Simulation summary

orthorhombic MoNb2Ta (Cmm2, No. 35) / MS-PBEl / theoretical E_g 0.00 eV
rhombohedral Hg3S2Te (R3m, No. 160) / DFT-PBEsol / lowest Γ-point phonon frequency excluding acoustic modes (imaginary reported as negative) 17.29 1/cm
monoclinic BaCdSe4Sn2 (C2/m, No. 12) / DFT-PBEsol / cell volume per atom 27.7 A^3/atom
Ta2MoSi2 (P4/mbm) / DFT-PBEsol / resistivity ρ at 300 K 44.8 μΩ·cm
SrMgPd2 (R-3m) / HISS / cell volume per atom 23.4 A^3/atom
monoclinic AuRh3Ti2 (P2/m, No. 10) / DFT-r2SCAN / average nearest-neighbor distance around Au (CN = 12) 2.739 Å
orthorhombic BaOSZn (Cmcm, No. 63) / DFT-r2SCAN / theoretical minimum direct energy gap 2.980 eV
orthorhombic Ir2Pt (Immm, No. 71) / AM05 / cell volume per atom 14.3 A^3/atom
hexagonal LaNi3Zn2 (P6/mmm, No. 191) / SevenNet-0 (machine-learned potential) / enthalpy of formation -0.37 eV atom⁻¹
inverse perovskite OSnSr3, +2.4% biaxial strain in the (001) plane / DFT-r2SCAN / density 4.674 g/cc / ⟨d_NN⟩ 2.803 Å / minimum distance from Sn to its nearest neighbors 3.662 Å / largest Sn–ligand distance in the first coordination shell 3.727 Å / ε_⊥ (normal to the (001) plane) -1.203 %; vs observed: unstrained OSnSr3 (perovskite type, Pm-3m): density 4.78 g/cm³
Ti3NbIr2 (Cmmm) / N12 / enthalpy of formation -0.65 eV atom⁻¹
orthorhombic CoNi2 (Fmmm, No. 69) / PBEsol+SOC / electronic DOS in a window of about ±0.4 eV centered on the Fermi energy 1.212 states/eV per atom / largest atomic spin magnetic moment 1.687 μB / max. abs. orbital moment on a single atom 0.068 μB
rhombohedral HNaSe (R3m, No. 160) / DFT-r2SCAN / enthalpy of formation -0.71 eV atom⁻¹; vs observed: HNaSe (II, R-3m): formation enthalpy -27.8 kcal/mol, or -0.402 eV/atom
monoclinic Pb3Se5Zn2 (C2/m, No. 12), on the lattice of Pb3Zn2S5 / DFT-HSE06 / theoretical E_g 0.62 eV
monoclinic CdGeNa2Se2Te2 (C2, No. 5), on the lattice of Ag2CdGeTe2Se2 / DFT-PBEsol / lowest Γ-point phonon frequency excluding acoustic modes (imaginary reported as negative) 16.58 1/cm
rhombohedral CdO6PbSb2 (R3, No. 146) / DFT-r2SCAN / enthalpy of formation -1.19 eV atom⁻¹